Task: estimate the LAK with a full core hole on r²SCAN geometries result for an O atom (neighbours Ga at 1.80 Å (which has 4 O), In at 2.08 Å (6 O), In at 2.31 Å (5 O)) in a-InGaZnO4 (cooling rate 3 K/ps) (pristine, quenched model 1, 1 eV broadening, energies calibrated against the measured ZnO peak) (remark: not checked against measurements; a learned potential made the glass).
Answer: peak cross-section of the O K-edge absorption (1st of 2 peaks) 0.92 Mb and peak cross-section of the O K-edge absorption (2nd of 2 peaks) 0.87 Mb

Task: estimate the r2SCAN result for interstitial Pt in α-quartz SiO2 [P3221] (net spin 1 μB at charge -1 and 0 μB at charge -2, in a metastable form at charge -2) (remark: one charge is never the lowest (negative U); such energies were too low in their lab check).
Answer: vertical photoionization energy (electron release from charge -2) 2.59 eV and vertical emission energy if radiative (hole capture at charge -2) 4.02 eV

Task: estimate the r²SCAN+rVV10 result for the band of the rock of CH3 bonded to Ru and Si (the 2nd highest in wavenumber of 3 such; one mode per cell) at the reacting site before the step Cl* + SiMe3* → SiMe3Cl (earlier: SiMe3Cl dissociates at its bond to Cl) on adsorbate-free Ru(0001) (computational cell 1.0 nm² in area) (remark: not checked against measurements).
Answer: infrared intensity (per cell, field normal to the surface) 0.1 km/mol

Q: What does ωB97M-V//r²SCAN+rVV10 give for the reaction O-H* + HfCp2Me2 → O-Hf(C5H5)Me2* + CpH (HfCp2Me2 = bis(cyclopentadienyl)dimethylhafnium) at a full inhibitor layer of bis(dimethylamino)dimethylsilane (bound by SiMe2(NMe2)2 + H* → SiC4H12N* + C2H7N; 1.7 per nm²), less one molecule per cell, on amorphous HfO2 with 6.7 OH per nm² (1.19 nm² cell) (remark: not checked against measurements; one patch of a glass that a learned potential made)?
A: The reaction energy (from the separated reactants to the separated products) is -0.35 eV.

Task: estimate the HSE06 ΔSCF on r²SCAN geometries result for a pair made of a substitutional Se dopant and a substitutional Al dopant (SeSi–AlSi) in c-silicon (charge +1, atom: Se with 3 Si at 2.48 Å and 1 Al at 2.57 Å, part of the defect) (remark: such values missed their lab check, which had only other elements; one k-point can split like atoms by about 0.3 eV; less sure, as charge may have moved towards the hole).
Answer: core-level Se 3d binding-energy shift (relative to Se on Si's site at charge 0) 0.95 eV